Formula  Symmetry  Theory  Remark  Magnetic moment [μB per atom]
Mg₂CdF₆  P4₂/mnm  r²SCAN  -  0.00
Y₂BiInS₆  Ibca  r²SCAN  -  0.00
Cu₅InSi₂Se₈  C2  r²SCANh  -  0.00
TiSb₂  I4/mcm  r²SCAN  -  0.00
Cs₃AuI₂  P-3m1  HSEsol  -  0.00
BaBeH₂F₂  Pnma  r²SCAN0  -  0.00
Ti16Ge8O47Te  P1  HSEsol  -  0.00
K₂S₂  Cmce  r²SCAN+rVV10  -  0.00
Sr₁₂GdBi₁₁Cu₁₂S₃₆  Pm  r²SCAN  the magnetic order is undecided  0.10
VMo₂CrAl₆Si₂  P1  r²SCAN  -  0.00
Nb₂Be₁₇  R-3m  r²SCAN  -  0.00
Li₂CuNbS₄  P-42m  r²SCAN  -  0.00
Al₆CON₄  P2₁  HSEsol  -  0.00
TiMnIrAl  I-4m2  r²SCAN  -  0.00
Lu₆PtI₁₀  P-1  r²SCAN+rVV10  -  0.00
Ni3Pt7B  P3m1  r²SCAN  the magnetic order is undecided  0.11
Ti₅C₄N  C2/m  r²SCAN  -  0.00
Mg₄Rh₂CuAgSb₄  Pc  r²SCAN+rVV10  -  0.00
Ni₂GaSi₃  P-4m2  r²SCAN  -  0.00
Ca₃Hf₅C₅O₃  P4/mmm  PBEsol  -  0.00
Mg₂ScTaO₆  R3  HSE06  -  0.00
Lu₂TiO₅  Cmcm  HSE06  -  0.00
SnSbTe₂I  P321  r²SCAN+rVV10  -  0.00
BOBr  Pnma  rev-vdW-DF2  -  0.00
Hg2TeSe  R3m  r²SCAN+rVV10  -  0.00
Li₁₀SrLa₄Al₄SiO₂₀  Cm  PBE0  -  0.00
BiSc₂O₃Cl₃  P31m  r²SCAN+rVV10  -  0.00
BaPdZn  P4/nmm  PBEsol  -  0.00
CsThAu₂Sb₂  P6₃/mmc  r²SCAN  -  0.00
Pb₁₅MoS₁₆  I4/mmm  r²SCAN+rVV10  the magnetic order is undecided  0.12
HfZr₂Se₆  P-3m1  r²SCAN+D4  -  0.00
Cs2AuH2  P21/m  r²SCAN+rVV10  -  0.00